Computed values

According to HISS, InZr4GeN2 (space group P-6m2, No. 187) has a density of states within about 0.4 eV of the Fermi level of 0.344 states/eV per atom.

At the HSE12s level, intermetallic NbMo2 (space group Fd-3m, No. 227) shows a density of states within about 0.4 eV of the Fermi level of 0.819 states/eV per atom.

According to PBEsol, a neutral Ag-on-Sc antisite defect in intermetallic Sc2AgGa (space group P4/mmm, No. 123) (supercell of 32 atoms) has a density of states within about 0.4 eV of the Fermi level of 0.739 states/eV per atom.

At the r2SCAN level, intermetallic Sc2Rh3Sn2 (space group R3m, No. 160) shows a density of states within about 0.4 eV of the Fermi level of 0.396 states/eV per atom.

At the PBEsol level, La5Ga2 (space group Ibam) shows a density of states within about 0.4 eV of the Fermi level of 1.161 states/eV per atom.

According to PBEsol, strontium manganese rhenium silicide (Sr4MnRe3Si4) (space group I-42m, No. 121) (remark: not the ground state) has a density of states within about 0.4 eV of the Fermi level of 0.723 states/eV per atom, a spin polarisation near the Fermi level of -2.37 %, a shear modulus (Hill average) of 24.44 GPa, a Young's modulus (Hill average) of 58.70 GPa, a highest zone-centre vibration of the computed cell of 361.6 cm⁻¹ and a largest spin moment on one atom of 2.898 μB.

According to PBEsol, scandium indium sulfide (Sc2InS4) (space group I41/amd, No. 141) has a density of states within about 0.4 eV of the Fermi level of 0.394 states/eV per atom.

At the HSE06 level, a neutral Nb-on-W antisite in NbWMn4 (space group F-43m) (24-atom cell) shows a density of states within about 0.4 eV of the Fermi level of 0.666 states/eV per atom, a spin polarisation near the Fermi level of 21.09 %, a net spin moment of the cell of 44.2 μB and a largest spin moment on one atom of 3.398 μB.

At the PBEsol level, Pt substituting for Au in Y3Au2Al3 (space group P-62m) (16.7% Pt) shows a density of states within about 0.4 eV of the Fermi level of 0.622 states/eV per atom.

According to PBEsol, Sn substituting for Cr (site 1 of 2) in Cr3C2 (space group Cmcm) (1 in 18) has a density of states within about 0.4 eV of the Fermi level of 0.744 states/eV per atom.

At the HSE06 level, Ca4Sc4AlZn15 (space group R3m) (remark: doubtful: the average over energy may be far from the value at the Fermi level itself, and can even change the other way) shows a density of states within about 0.4 eV of the Fermi level of 0.394 states/eV per atom.

At the HSE06 level, Ta replacing W (site 1 of 2) in tungsten oxide (W3O8) (space group P2/c, No. 13) (doped with 16.7% tantalum) (remark: doubtful: the average over energy may be far from the value at the Fermi level itself, and can even change the other way) shows a density of states within about 0.4 eV of the Fermi level of 0.240 states/eV per atom.

At the r²SCAN+D3(BJ) level, a neutral In-on-Sb antisite defect (site 1 of 2) in In4Sb3Se (space group I-42m, No. 121) (supercell of 32 atoms) shows a density of states within about 0.4 eV of the Fermi level of 0.202 states/eV per atom.

According to r2SCAN, intermetallic Ag4Ga3 (space group Cm, No. 8) has a density of states within about 0.4 eV of the Fermi level of 0.280 states/eV per atom.

At the OFR2 level, intermetallic Y6AgAuZn4 (space group I4/mmm, No. 139) shows a density of states within about 0.4 eV of the Fermi level of 0.749 states/eV per atom and an energy of mixing from Y3AgZn2 and Y3AuZn2 in the P4/mmm structure of -1.210 meV/atom.

At the HISS level, Al replacing Co in intermetallic Ta4RhCo (space group P4/mcc, No. 124) (on 1 of 4 sublattice sites) shows a density of states within about 0.4 eV of the Fermi level of 0.597 states/eV per atom.